| compound | symmetry | system | method | remark | result |
|---|---|---|---|---|---|
| Ca6Pb2NF | Fm-3m | - | LDA | - | bulk elastic modulus 54 GPa |
| HfZrTa2Ge2 | I4mm | - | r2SCAN+SOC | - | density of states within about 0.2 eV of the Fermi energy 0.412 states/eV per atom |
| RbSi2N2I3 | Pmmn | - | PBEsol | - | density 4.701 g/cm^3; mean nearest-neighbour distance 2.282 angstrom; lattice constant a 6.338 angstrom; unit-cell edge length b 19.16 angstrom; c 3.201 angstrom; mean distance between the Si site and its first-shell neighbors 1.712 angstrom |
| Ta5Mo | P2/m | - | r2SCAN | - | density of states within about 0.4 eV of the Fermi energy 1.080 states/eV per atom |
| Cs3Rb3Au2Br4 | C2/m | - | r2SCAN | - | formation enthalpy -1.49 eV per atom |
| scheelite-type ScVO4 | I41/a | +1% biaxial strain in the (110) plane | PBEsol | - | low-frequency dielectric constant 23.5 |
| Ag3AlGa2S6 | P31m | - | r2SCAN | - | highest Γ-point phonon frequency of the simulation cell 389.2 1/cm; excess enthalpy over a mechanical mixture of P3m1 AgAlS2 and P3m1 AgGaS2 1.580 meV atom⁻¹ |
| NaHgBiBr3Cl3 | P1 | - | PBEsol | - | low-frequency dielectric constant 11.0 |
| Be2PbZnTe4 | P3m1 | - | HSE06 | - | average volume per atom 28.9 Å3/atom |
| ordered LaSb0.5As0.5 | P4/mmm | - | PBEsol | - | bulk elastic modulus 63 GPa |
| BaAg2Sn3 | P6/mmm | - | r2SCAN | doubtful | density of states within about 0.2 eV of the Fermi energy 0.399 states/eV per atom |
| ZrCuGaAl | Pmmm | - | r2SCAN | - | bulk elastic modulus 121 GPa |
| MoN2 | P63/mmc | at 7.5 GPa | GLLB-SC | - | calculated min. direct gap 1.775 eV |
| AgBiF4 | I41/amd | +1.6% biaxial strain in the (001) plane | r2SCAN | - | strain energy per atom 2.814 meV atom⁻¹; mean biaxial stress (tension positive) 1.848 GPa |
| TaNbSe | P4/nmm | - | r2SCAN+SOC | - | density of states within about 0.4 eV of the Fermi energy 0.527 states/eV per atom |
| ZnAlSbTe | R3m | - | LDA | - | calculated min. direct gap 1.288 eV |